Calculations on a free-standing (011) slab of monoclinic (P21/c) ZrO2 with 8 cation layers (clean surface, 1×2 supercell) with r2SCAN+rVV10 (remark: the same calculation in HSE06 missed its lab check; the k-mesh can miss a band edge) yield a mean bulk-based ionization potential (IP) of the top and bottom surfaces of 6.29 eV.

With one-shot HSE06 on r2SCAN+rVV10 orbitals and geometries, we obtain for an unsupported (001) nanosheet comprising 6 cationic layers of antipolar Pbca-Hf0.5Zr0.5O2 (indexed on a 10.0 × 5.2 × 5.1 Å cell, Hf and Zr in alternate planes, in-plane lattice relaxed, with areas as cut, bare) (remark: this method missed its lab check; the k-mesh can miss a band edge) a mean bulk-based ionization potential (IP) of the top and bottom surfaces of 8.06 eV.

With r2SCAN+rVV10, we obtain for a polar o-phase (Pca21) HfO2 (001) film with 6 layers of metal ions and vacuum on both sides (P ∥ c, OH⁻(ads) on the P+ face and H⁺(ads) on the P− face, 1 of each per 26 Å² cell) (remark: the same calculation in HSE06 missed its lab check; sensitive to the arrangement of H; the k-mesh can miss a band edge) an IP (bulk VBM, P⁺ surface) of 6.93 eV and an ionisation energy I from bulk Ev at the surface with negative bound charge of 6.82 eV.